DFT results

vdW-DF3-opt2 predicts that CuAgF2 (No. 51) has a formation energy of -0.9 eV/atom.